UO (space group Fm-3m, #225); revPBE+D3; spin moment at the U site: 1.53 Bohr magnetons
Al3U (space group Pm-3m, #221); rVV10; spin moment at the U site: 2.05 Bohr magnetons
UB2 (space group P6/mmm); DFT (r2SCAN); spin moment at the U site: 1.02 Bohr magnetons
fluorite UO2; rev-vdW-DF2; spin moment at the U site: 1.68 Bohr magnetons [experiment: ordered moment = 1.74 μB (fluorite, for U)]